With hybrid DFT (HSE06), we obtain for InV5 in Cmmm a theoretical band-gap energy of 0.00 eV.

Calculations on TiW2SiC4 in P3m1 (ε_biax = +2% in the (0001) plane) with hybrid DFT (HSE06) yield a theoretical band-gap energy of 0.00 eV.

Calculations on Mg3Cd5Se4Te4 in R3m with hybrid DFT (HSE06) yield a theoretical band-gap energy of 1.34 eV.

Calculations on Cu2CdGeSe3Te in Cm (+1% uniaxial strain along [010]) with r2SCANh (remark: doubtful: the step to a band edge, which was taken from another method's bands, may not hold here) yield a theoretical band-gap energy of 0.66 eV.